* CoCuMnPb (F-43m, No. 216): DFT (r2SCAN) density of states within about 0.2 eV of the Fermi energy 0.535 states/eV per atom, ⟨vF⟩ 4.527 10⁵ m/s, DOS spin polarization near EF -49.16 %, largest atomic spin magnetic moment 3.779 Bohr magnetons
* NbS3SeW (P3m1, No. 156), (0001) biaxial strain, ε∥ = +3%, ε⊥ = 0: rev-vdW-DF2 average nearest-neighbor distance ⟨dNN⟩ 2.491 Å, smallest first-neighbour distance of selenium 2.572 Å, first-shell Se bond distance (max.) 2.572 Å